Computed values

Within HSE06, Rb2TiBr6 (Fm-3m) is found to have a computed direct gap Eg^dir of 2.63 eV.